Simulation summary

compound, symmetry, method, result
Nb3Mn8Ru, P3m1, r²SCAN, mean Bader charge on niobium atoms 0.73 e; mean Bader charge on manganese atoms -0.16 e; mean Bader charge on ruthenium atoms -0.91 e
YScRuRh, P4mm, r²SCAN, Re εr at 633 nm wavelength -2.4; Im(ε) at 633 nm 12